A 2D slab of monoclinic Mo2S3Te (C2/m) (2 layers) was studied in HSE06+D3, where its electron affinity equals 4.59 eV.
Within AM05, nitrogen at the oxygen position (next to 2 V and 1 W) in tetragonal WVO4 (I41md) (12.5% N) is found to have a density of states within about 0.4 eV of the Fermi level of 0.411 states/eV per atom.